First-principles data

| Compound | Case | Functional | Remark | Electric quadrupole coupling constant C_Q of the O-17 nucleus [MHz] |
|---|---|---|---|---|
| amorphous 1:3:6 indium-gallium-zinc oxide | O atom (bonded to 2 Ga and 1 Zn at 1.84 to 1.95 Å) (the higher in coupling of 2 such), defect-free, quenched sample 8 | r2SCAN with semicore states | such values missed their lab check; a learned potential made the glass | 4.67 |